* an N dangling bond (backed by three Ga) with Se in place of the N near the interface of Si3N4 on the polar faces of GaN, 1.0 Å into the GaN from interface 2, the N face, (000-1), of GaN against Si3N4: hybrid DFT (HSE06) (remark: one site in one model; this method missed its lab check) transition level above valence band of GaN (+2/+1) 0.81 eV, transition level above valence band of GaN (+1/0) 1.03 eV
* nitrogen vacancy near the interface of (0001)-oriented GaN with Al2SiO5, 0.8 Å inside GaN from its N-polar (000-1) interface with Al2SiO5 (interface 2), bonded to 3 Ga and 1 Si: hybrid DFT (HSE06) (remark: one site in one model; includes a wider rearrangement of the stack; this method missed its lab check) transition level above valence band of GaN (+3/+1) 0.75 eV, transition level below conduction band of GaN (+3/+1) 2.46 eV, transition level above valence band of amorphous Al2SiO5 (+3/+1) 1.70 eV, transition level below conduction band of amorphous Al2SiO5 (+3/+1) 4.02 eV
* O_i near the SiO2/GaN interface, both polar faces of GaN, 0.2 Å into the GaN from interface 1, the Ga face, (0001), of GaN against SiO2, bonded to 2 Ga + 1 N at charge +2, bonded to 3 Ga at charge -2: DFT (r2SCAN) (remark: one site in one model; a metastable level in HSE06; the same calculation in HSE06 missed its lab check) transition level above valence band of GaN (0/-1) 1.60 eV, transition level above valence band of GaN (-1/-2) 1.53 eV
* •N≡Ga3 dangling bond with an added F, near the interface of HfO2 on GaN(0001), 1.2 Å deep in GaN, interface 2, N-face (000-1) GaN/HfO2: DFT (r2SCAN) (remark: one site in one model; one charge is only metastable; a lower structure may be missing; the passivant also bonds to other atoms; the passivant doesn't stay bonded at the defect; the defect moves or rebonds away from this site; the same calculation in HSE06 missed its lab check) transition level above valence band of GaN (0/-1) -0.36 eV